With r2SCAN+rVV10 shifted to the HSE06 gap, we obtain for rhombohedral K2TlDyI6 in R3 a n⊥c (λ = 589 nm) of 2.04 and a refractive index along the c axis at 589 nm of 2.02.

With r2SCAN+rVV10 shifted to the HSE06 gap, we obtain for orthorhombic Ag3TaTe2Se2 in Cmm2 a real part of the refractive index for E ∥ a at 589 nm of 3.01, a nb(589 nm) of 2.86 and a refractive index along the c axis at 589 nm of 2.87.

With r2SCAN shifted to the HSE06 gap, we obtain for monoclinic AgHgPuO5 in C2/c a n (λ = 589 nm, E at 28° to c) of 2.65, a nb(589 nm) of 2.84 and a real part of the refractive index at 589 nm with the electric field 50° off the a axis of 3.48.

Calculations on trigonal HgSiAsH in P3m1 with r2SCAN+rVV10 shifted to the HSE06 gap yield a n⊥c (λ = 589 nm) of 3.46 and a refractive index along the c axis at 589 nm of 2.79.